DFT results

## ZrTe2 (No. 164), -0.75% isotropic strain within the (0001) plane
PBE+D3(BJ) results
strain along the (0001) plane normal: 0.387 %

## ordered Mg0.5Zn0.5O (No. 166), +1.2% isotropic strain within the (0001) plane
DFT (PBEsol) results
strain along the (0001) plane normal: -0.744 %